Ir2MgMo (P4/mmm) was studied in mBEEF, where its density of states within about 0.4 eV of the Fermi energy equals 0.553 states/eV per atom.
Within r2SCAN meta-GGA, a gallium-for-silicon substitution (Ga_Si) (site 4 of 8) in CGe7Si8 (Pm) (with 6.25% gallium) is found to have a density of states within about 0.4 eV of the Fermi energy of 0.125 states/eV per atom.
AgMgY2 (Fm-3m) was studied in DFT (PBEsol), where its density of states within about 0.4 eV of the Fermi energy equals 1.058 states/eV per atom.
A tantalum-for-yttrium substitution (Ta_Y) in tetragonal Si2Y (on 1 of 10 sublattice sites) was studied in r2SCAN meta-GGA, where its density of states within about 0.4 eV of the Fermi energy equals 0.416 states/eV per atom.
Within DFT (PBEsol), Ti4Cu2AlPt3 (Amm2) is found to have a density of states within about 0.4 eV of the Fermi energy of 0.943 states/eV per atom and an energy relative to the composition-weighted average of Ti2CuAl2 and Ti2CuPt2 in their I4mm forms of -46.90 meV/atom.
Within DFT (PBEsol), Bi3SSb2 (C2/m) is found to have a density of states within about 0.4 eV of the Fermi energy of 0.453 states/eV per atom.
Within HSE06 hybrid DFT, FeNiZn2 (P4mm) is found to have a density of states within about 0.4 eV of the Fermi energy of 0.281 states/eV per atom, a spin polarization P close to the Fermi level of -32.41 % and a maximum local spin moment of 3.129 μ_B.
The neutral yttrium vacancy (V_Y) in CSb2Sc2Y2 (I4/mmm) (35 atoms/cell) was studied in r2SCAN meta-GGA, where its density of states within about 0.4 eV of the Fermi energy equals 0.624 states/eV per atom.
Within DFT (PBEsol), a neutral hydrogen interstitial defect (H_i) in IrLaP2Ru (P4/nmm) (30 atoms/cell) is found to have a density of states within about 0.4 eV of the Fermi energy of 0.372 states/eV per atom.
A nickel-for-manganese substitution (Ni_Mn) in L21 AlMnRh2 (on 1 of 8 sublattice sites) was studied in r2SCAN meta-GGA, where its density of states within about 0.4 eV of the Fermi energy equals 0.525 states/eV per atom, its spin polarization P close to the Fermi level equals 54.25 %, its total spin magnetic moment of the cell equals 32.69 μ_B and its maximum local spin moment equals 3.847 μ_B.
The neutral tin vacancy (V_Sn) in OSc3Sn (Pm-3m) (35 atoms/cell) was studied in HSE06 hybrid DFT, where its density of states within about 0.4 eV of the Fermi energy equals 0.668 states/eV per atom.
Within HSE06 hybrid DFT, Al2La3Mg (P4/mmm) is found to have a density of states within about 0.4 eV of the Fermi energy of 0.547 states/eV per atom.